With DFT-r2SCAN, we obtain for PbY2TiTa2O12 [P-1] a volume of 12.3 Å³/atom.

With DFT-r2SCAN, we obtain for Ta₂Hf₃C₄ [P-3m1] a volume of 12.9 Å³/atom.

Calculations on Sn₃In₃Cd₂O₁₂ [I2₁3] with DFT-r2SCAN yield a volume of 13.3 Å³/atom.

Calculations on Sc₆ON₂ [P-3m1] with DFT-r2SCAN yield a volume of 15.8 Å³/atom.

Calculations on NiTa₄P [P4/mcc] with DFT-r2SCAN yield a volume of 15.4 Å³/atom.

With DFT-r2SCAN, we obtain for Al₆ZnNi₃ [P-3m1] a volume of 14.1 Å³/atom.

With r2SCAN+rVV10, we obtain for Sc2Bi [P4/nmm] a volume of 24.2 Å³/atom.

With DFT-r2SCAN, we obtain for Mg₁₃Rb [Fm-3c] a volume of 26.8 Å³/atom.

Calculations on In₂Zr₆N [Fm-3m] with DFT-r2SCAN yield a volume of 20.3 Å³/atom.

With DFT-r2SCAN, we obtain for Ta8Ni7B6 [R-3] a volume of 12.1 Å³/atom.

Calculations on Y2HTe [P63mc] with r2SCAN+rVV10 yield a volume of 23.2 Å³/atom.

With DFT-r2SCAN, we obtain for Al₃NiY₃Si₂ [P-62m] a volume of 18.8 Å³/atom.

Calculations on Th₂La₂O₇ [R-3m] with DFT-r2SCAN yield a volume of 15.5 Å³/atom.

With DFT-PBEsol, we obtain for V₈Ta₃TiB₈C₄ [Cmmm] a volume of 9.6 Å³/atom.

Calculations on Ta3Mn3N [I41md] with DFT-r2SCAN yield a volume of 13.7 Å³/atom.

Calculations on Nb₂YK₂CsO₈ [P3m1] with DFT-r2SCAN yield a volume of 18.8 Å³/atom.